First-principles data

With r2SCAN shifted to the HSE06 gap, we obtain for Cl3La5O10Se2 (C2/m, No. 12) a refractive index n (λ → ∞) of 1.89, an electronic contribution to the dielectric constant of 3.58, an index of refraction at 589 nm of 1.93, an optical anisotropy Δn in the long-wavelength limit of 0.095, a double refraction for 589 nm light of 0.101 and an Abbe number of 40.
With r2SCAN+rVV10 shifted to the HSE06 gap, we obtain for C12H15N5O3 (P-1) a refractive index n (λ → ∞) of 1.76, an electronic contribution to the dielectric constant of 3.08, an index of refraction at 589 nm of 1.81, an optical anisotropy Δn in the long-wavelength limit of 0.456, a double refraction for 589 nm light of 0.531 and an Abbe number of 19.
With r2SCAN+U shifted to the HSE06 gap, we obtain for Fe3Li5Mn2O10 (P-1, No. 2) a refractive index n (λ → ∞) of 2.13, an electronic contribution to the dielectric constant of 4.52, an index of refraction at 589 nm of 2.23, an optical anisotropy Δn in the long-wavelength limit of 0.121, a double refraction for 589 nm light of 0.138 and a photon energy hν at the 1 per micron onset of direct absorption of 2.77 eV.
With r2SCAN+rVV10 shifted to the HSE06 gap, we obtain for MnSb2S4 (C2/m) a refractive index n (λ → ∞) of 2.86, an electronic contribution to the dielectric constant of 8.17, an index of refraction at 589 nm of 3.23, an optical anisotropy Δn in the long-wavelength limit of 0.347, a double refraction for 589 nm light of 0.457 and a photon energy hν at the 1 per micron onset of direct absorption of 2.33 eV.
Calculations on ScSe6Y3 (R-3, No. 148) with r2SCAN+rVV10 shifted to the HSE06 gap yield a refractive index n (λ → ∞) of 2.52, an electronic contribution to the dielectric constant of 6.37, an index of refraction at 589 nm of 2.72, an optical anisotropy Δn in the long-wavelength limit of 0.044, a double refraction for 589 nm light of 0.048 and an Abbe number of 9.1.
Calculations on Bi2O24P6Ti3 (R3, No. 146) with r2SCAN shifted to the HSE06 gap yield a refractive index n (λ → ∞) of 1.88, an electronic contribution to the dielectric constant of 3.55, an index of refraction at 589 nm of 1.94, an optical anisotropy Δn in the long-wavelength limit of 0.011, a double refraction for 589 nm light of 0.011 and an Abbe number of 23.
Calculations on Cs2O12TiW3 (R-3m, No. 166) with r2SCAN shifted to the HSE06 gap yield a refractive index n (λ → ∞) of 2.23, an electronic contribution to the dielectric constant of 4.99, an index of refraction at 589 nm of 2.34, an optical anisotropy Δn in the long-wavelength limit of 0.093, a double refraction for 589 nm light of 0.106 and an Abbe number of 16.
With r2SCAN shifted to the HSE06 gap, we obtain for CaLaO6Pu (P-31c, No. 163) a refractive index n (λ → ∞) of 2.15, an electronic contribution to the dielectric constant of 4.62, an index of refraction at 589 nm of 2.26, an optical anisotropy Δn in the long-wavelength limit of 0.083, a double refraction for 589 nm light of 0.090 and an Abbe number of 13.
With r2SCAN shifted to the HSE06 gap, we obtain for IrSSi (P2_1/c, No. 14) a refractive index n (λ → ∞) of 3.50, an electronic contribution to the dielectric constant of 12.3, an index of refraction at 589 nm of 4.08, an optical anisotropy Δn in the long-wavelength limit of 0.137, a double refraction for 589 nm light of 0.319 and a photon energy hν at the 1 per micron onset of direct absorption of 1.95 eV.
Calculations on Mn2NiO4 (Imma, No. 74) with r2SCAN+U shifted to the HSE06 gap yield a refractive index n (λ → ∞) of 2.58, an electronic contribution to the dielectric constant of 6.65, an index of refraction at 589 nm of 3.15, an optical anisotropy Δn in the long-wavelength limit of 0.057, a double refraction for 589 nm light of 0.777 and a photon energy hν at the 1 per micron onset of direct absorption of 1.76 eV.
With r2SCAN shifted to the HSE06 gap, we obtain for As2O4Zn (P4_2/mbc, No. 135) a refractive index n (λ → ∞) of 1.95, an electronic contribution to the dielectric constant of 3.81, an index of refraction at 589 nm of 2.00, an optical anisotropy Δn in the long-wavelength limit of 0.096, a double refraction for 589 nm light of 0.107 and an Abbe number of 27. When As2O4Zn (leiteite, P21/c) is measured, the refractive index is 1.87 (single crystal, at 589 nm, least principal value).
Calculations on Na2Pb3S6Th (C2/m, No. 12) with r2SCAN+rVV10 shifted to the HSE06 gap yield a refractive index n (λ → ∞) of 2.70, an electronic contribution to the dielectric constant of 7.29, an index of refraction at 589 nm of 2.93, an optical anisotropy Δn in the long-wavelength limit of 0.108, a double refraction for 589 nm light of 0.140 and a photon energy hν at the 1 per micron onset of direct absorption of 3.11 eV.
With r2SCAN+rVV10 shifted to the HSE06 gap, we obtain for BaGeS3 (P2_1/c, No. 14) a refractive index n (λ → ∞) of 2.39, an electronic contribution to the dielectric constant of 5.71, an index of refraction at 589 nm of 2.53, an optical anisotropy Δn in the long-wavelength limit of 0.145, a double refraction for 589 nm light of 0.186 and an Abbe number of 13.
Calculations on C11H15ClN4O2 (P-1, No. 2) with r2SCAN+rVV10 shifted to the HSE06 gap yield a refractive index n (λ → ∞) of 1.82, an electronic contribution to the dielectric constant of 3.32, an index of refraction at 589 nm of 1.92, an optical anisotropy Δn in the long-wavelength limit of 0.510, a double refraction for 589 nm light of 0.710 and a photon energy hν at the 1 per micron onset of direct absorption of 3.10 eV.
Calculations on C2H8AgAsF6N2 (Pnma, No. 62) with r2SCAN+rVV10 shifted to the HSE06 gap yield a refractive index n (λ → ∞) of 1.54, an electronic contribution to the dielectric constant of 2.36, an index of refraction at 589 nm of 1.55, an optical anisotropy Δn in the long-wavelength limit of 0.012, a double refraction for 589 nm light of 0.012 and an Abbe number of 50.
With r2SCAN shifted to the HSE06 gap, we obtain for Sc6ReO12 (R-3) a refractive index n (λ → ∞) of 2.18, an electronic contribution to the dielectric constant of 4.77, an index of refraction at 589 nm of 2.26, an optical anisotropy Δn in the long-wavelength limit of 0.036, a double refraction for 589 nm light of 0.023 and a photon energy hν at the 1 per micron onset of direct absorption of 1.79 eV.